Calculated properties

Calculations on hexagonal CoSiTi (space group P-62m) with PET-MAD-S 1.6 (machine-learned potential) yield a lowest optical phonon frequency at Γ (imaginary shown as negative) of 80.74 cm^-1.

Calculations on tetragonal scheelite BiO4V (space group I4_1/a) with MACE-MPA-0 (machine-learned potential) yield a lowest optical phonon frequency at Γ (imaginary shown as negative) of 60.47 cm^-1.

With DFT-PBEsol, we obtain for tetragonal BeGe2MgP4 (space group I-4) (-2.4% equibiaxial strain in (001)) a lowest optical phonon frequency at Γ (imaginary shown as negative) of 103.4 cm^-1.

With PET-MAD-S 1.6+D3(BJ) (machine-learned potential), we obtain for trigonal S3Se3Sn2Zr (space group P3m1) (uniaxial strain ε = -0.75% along [11-20]) a lowest optical phonon frequency at Γ (imaginary shown as negative) of 20.36 cm^-1.

Calculations on HfCuAg3Zn (space group R3m) with DFT-PBEsol yield a lowest optical phonon frequency at Γ (imaginary shown as negative) of -43.13 cm^-1.

Calculations on In6N3PAs2 (space group P31m) (at 4 GPa) with DFT-PBEsol yield a lowest optical phonon frequency at Γ (imaginary shown as negative) of 43.30 cm^-1.

With DFT-PBEsol, we obtain for cubic Au7Co (space group Fm-3m) (remark: not the ground state) a lowest optical phonon frequency at Γ (imaginary shown as negative) of 39.23 cm^-1.

With DFT (r2SCAN), we obtain for Ge7C (space group Pm) a lowest optical phonon frequency at Γ (imaginary shown as negative) of 58.57 cm^-1.

With DFT-PBEsol, we obtain for t-O2Zr (applied [100]–[001] shear of +3%) a lowest optical phonon frequency at Γ (imaginary shown as negative) of 120.8 cm^-1, a mean κ_lat (T = 300 K) of 5.451 W/mK, a basal-plane (⊥ c) lattice thermal conductivity at T = 300 K of 6.028 W/mK, a lattice thermal conductivity κ_L along c at 300 K of 4.298 W/mK and a mean phonon thermal conductivity κ_ph at 300 K, excluding phonon-isotope scattering of 5.471 W/mK. In the lab, unstrained O2Zr (P42/nmc) shows a thermal conductivity of 2.3 W/(m K) (TZP ceramic). In the lab, unstrained O2Zr (tetragonal, P42/nmc) shows a thermal conductivity of 2.5 W/(m K) (ceramic, 293 K, Y2O3-stabilised (Y-TZP)).

Calculations on hexagonal RhSb (space group P6_3/mmc) with HISS yield a lowest optical phonon frequency at Γ (imaginary shown as negative) of 111.6 cm^-1.

With DFT (r2SCAN), we obtain for orthorhombic Ca2GaNiPt (space group Imm2) a lowest optical phonon frequency at Γ (imaginary shown as negative) of 101.4 cm^-1.

Calculations on monoclinic LiNaSe3Zr (space group C2/m) ((001)-plane biaxial strain: +1.6%, cell clamped out of plane) with DFT (r2SCAN) yield a lowest optical phonon frequency at Γ (imaginary shown as negative) of 52.64 cm^-1.

Calculations on rhombohedral BaCaIP (space group R3m) with DFT-PBEsol yield a lowest optical phonon frequency at Γ (imaginary shown as negative) of 59.26 cm^-1, a mean κ_lat (T = 300 K) of 1.679 W/mK, a basal-plane (⊥ c) lattice thermal conductivity at T = 300 K of 1.924 W/mK, a lattice thermal conductivity κ_L along c at 300 K of 1.189 W/mK and a mean phonon thermal conductivity κ_ph at 300 K, excluding phonon-isotope scattering of 1.683 W/mK.

With DFT-PBEsol, we obtain for Hf2Ge (space group I4/mcm) (-3% biaxial strain in the (001) plane) a lowest optical phonon frequency at Γ (imaginary shown as negative) of 93.85 cm^-1.

Calculations on orthorhombic NbPd (space group Pmma) with HISS yield a lowest optical phonon frequency at Γ (imaginary shown as negative) of 12.02 cm^-1.

Calculations on tetragonal Al5Co4Ru (space group P4/mmm) with DFT-PBEsol yield a lowest optical phonon frequency at Γ (imaginary shown as negative) of 99.83 cm^-1, a basal-plane ρ_e-ph at 300 K of 7.242 μΩ·cm, a phonon-induced electrical resistivity in the c direction at 300 K of 7.803 μΩ·cm, a λ_e-ph of 0.095 and an electronic mean free path ℓ at 300 K of 35.77 nm.